DFT results

At the r2SCAN level, tetragonal Sr2Pd4InSb3 (space group P-4m2) shows an ε_2^inter(0.5 eV) of 56, an ε_2^inter(0.75 eV) of 34, an ε_2^inter(1 eV) of 21, an ε_2^inter(1.25 eV) of 17, an ε_2^inter(1.5 eV) of 16 and an ε_2^inter(2 eV) of 9.4.

At the r2SCAN level, cubic Ti6Rh7Ga16 (space group Fm-3m) shows an ε_2^inter(3 eV) of 11 and an ε_2^inter(5 eV) of 10.

According to r2SCAN, hexagonal YRh3Ga2 (space group P6/mmm) has an ε_2^inter(3 eV) of 10 and an ε_2^inter(5 eV) of 6.6.

At the r2SCAN level, trigonal CaGaSn (space group P3m1) shows an ε_2^inter(3 eV) of 18 and an ε_2^inter(5 eV) of 6.4.

At the r2SCAN level, tetragonal Ta4Nb3Pt (space group P4/mmm) shows an ε_2^inter(0.5 eV) of 77, an ε_2^inter(0.75 eV) of 53, an ε_2^inter(1 eV) of 42, an ε_2^inter(1.25 eV) of 38, an ε_2^inter(1.5 eV) of 34 and an ε_2^inter(2 eV) of 26.

According to r2SCAN, Sc2CuAl9 (space group P4/mmm) has an ε_2^inter(3 eV) of 18 and an ε_2^inter(5 eV) of 7.1.

At the r2SCAN level, hexagonal SrMg3Ir2 (space group P6/mmm) shows an ε_2^inter(0.5 eV) of 36, an ε_2^inter(0.75 eV) of 32, an ε_2^inter(1 eV) of 29, an ε_2^inter(1.25 eV) of 23, an ε_2^inter(1.5 eV) of 16 and an ε_2^inter(2 eV) of 17.

At the r2SCAN level, Sc6FeSn2 (space group P-62m) shows an ε_2^inter(3 eV) of 9.8 and an ε_2^inter(5 eV) of 6.7.

According to r2SCAN, cubic LaIn3 (space group Pm-3m) has an ε_2^inter(3 eV) of 6.2 and an ε_2^inter(5 eV) of 8.4.

According to r2SCAN, tetragonal TiTaSn4 (space group I4/mcm) has an ε_2^inter(0.5 eV) of 45, an ε_2^inter(0.75 eV) of 48, an ε_2^inter(1 eV) of 39, an ε_2^inter(1.25 eV) of 28, an ε_2^inter(1.5 eV) of 24 and an ε_2^inter(2 eV) of 18.

According to r2SCAN, cubic TiNi2Zn (space group Fm-3m) has an ε_2^inter(0.5 eV) of 47, an ε_2^inter(0.75 eV) of 60, an ε_2^inter(1 eV) of 25, an ε_2^inter(1.25 eV) of 9.7, an ε_2^inter(1.5 eV) of 7.8 and an ε_2^inter(2 eV) of 24.

According to r2SCAN, tetragonal La2SbO2 (space group I4/mmm) has an ε_2^inter(3 eV) of 1.3 and an ε_2^inter(5 eV) of 5.0.

At the r2SCAN level, tetragonal Y2Cu3AuAl4 (space group P-4m2) shows an ε_2^inter(3 eV) of 10 and an ε_2^inter(5 eV) of 8.2.

According to r2SCAN, tetragonal HfTiCuAu (space group P4mm) has an ε_2^inter(3 eV) of 15 and an ε_2^inter(5 eV) of 7.5.

At the r2SCAN level, hexagonal TaVGaC (space group P63mc) shows an ε_2^inter(3 eV) of 20 and an ε_2^inter(5 eV) of 14.

According to r2SCAN, SrSn2 (space group Fd-3m) has an ε_2^inter(0.5 eV) of 154, an ε_2^inter(0.75 eV) of 39, an ε_2^inter(1 eV) of 16, an ε_2^inter(1.25 eV) of 8.8, an ε_2^inter(1.5 eV) of 7.4 and an ε_2^inter(2 eV) of 6.6.

According to r2SCAN, SrRhCuSi2 (space group I-4m2) has an ε_2^inter(3 eV) of 8.5 and an ε_2^inter(5 eV) of 6.2.

At the r2SCAN level, hexagonal BaCo2Ga6Al3 (space group P6/mmm) shows an ε_2^inter(3 eV) of 20 and an ε_2^inter(5 eV) of 8.5.

At the r2SCAN level, orthorhombic LaPdAu2Zn2 (space group Cmmm) shows an ε_2^inter(0.5 eV) of 92, an ε_2^inter(0.75 eV) of 52, an ε_2^inter(1 eV) of 26, an ε_2^inter(1.25 eV) of 16, an ε_2^inter(1.5 eV) of 14 and an ε_2^inter(2 eV) of 7.9.

According to r2SCAN, tetragonal CrFe (space group P4/nmm) has an ε_2^inter(0.5 eV) of 43, an ε_2^inter(0.75 eV) of 49, an ε_2^inter(1 eV) of 41, an ε_2^inter(1.25 eV) of 33, an ε_2^inter(1.5 eV) of 31 and an ε_2^inter(2 eV) of 30.

At the r2SCAN level, CoPt6Cu (space group Fm-3m) shows an ε_2^inter(0.5 eV) of 95, an ε_2^inter(0.75 eV) of 114, an ε_2^inter(1 eV) of 80, an ε_2^inter(1.25 eV) of 49, an ε_2^inter(1.5 eV) of 32 and an ε_2^inter(2 eV) of 22.

At the r2SCAN level, hexagonal Yb (space group P63/mmc) shows an ε_2^inter(0.5 eV) of 70, an ε_2^inter(0.75 eV) of 42, an ε_2^inter(1 eV) of 30, an ε_2^inter(1.25 eV) of 22, an ε_2^inter(1.5 eV) of 20 and an ε_2^inter(2 eV) of 18.

According to r2SCAN, HfIrGe (space group P-62m) has an ε_2^inter(3 eV) of 22 and an ε_2^inter(5 eV) of 14.

According to r2SCAN, rhombohedral Mo3Te4 (space group R-3) has an ε_2^inter(3 eV) of 16 and an ε_2^inter(5 eV) of 9.3.

According to r2SCAN, SrMgSn (space group P4/nmm) has an ε_2^inter(0.5 eV) of 2.6, an ε_2^inter(0.75 eV) of 2.8, an ε_2^inter(1 eV) of 2.8, an ε_2^inter(1.25 eV) of 3.5, an ε_2^inter(1.5 eV) of 5.7 and an ε_2^inter(2 eV) of 21.

At the r2SCAN level, tetragonal Mg2TaRh5B2 (space group P4/mbm) shows an ε_2^inter(3 eV) of 17 and an ε_2^inter(5 eV) of 11.

According to r2SCAN, tetragonal AgIn4 (space group I4/m) has an ε_2^inter(0.5 eV) of 122, an ε_2^inter(0.75 eV) of 99, an ε_2^inter(1 eV) of 54, an ε_2^inter(1.25 eV) of 46, an ε_2^inter(1.5 eV) of 33 and an ε_2^inter(2 eV) of 16.

At the r2SCAN level, tetragonal Ag2Au9In (space group P4/mmm) shows an ε_2^inter(3 eV) of 8.4 and an ε_2^inter(5 eV) of 4.3.

According to r2SCAN, orthorhombic AgZn2Al3 (space group Cmc21) has an ε_2^inter(0.5 eV) of 75, an ε_2^inter(0.75 eV) of 51, an ε_2^inter(1 eV) of 53, an ε_2^inter(1.25 eV) of 56, an ε_2^inter(1.5 eV) of 54 and an ε_2^inter(2 eV) of 42.

At the r2SCAN level, monoclinic Sr2GaSn3 (space group Cm) shows an ε_2^inter(3 eV) of 16 and an ε_2^inter(5 eV) of 5.6.

At the r2SCAN level, orthorhombic Fe2Ni (space group Cmcm) shows an ε_2^inter(3 eV) of 15 and an ε_2^inter(5 eV) of 5.7.

According to r2SCAN, Ca2TiPt3Ge4 (space group P-4m2) has an ε_2^inter(3 eV) of 8.1 and an ε_2^inter(5 eV) of 7.5.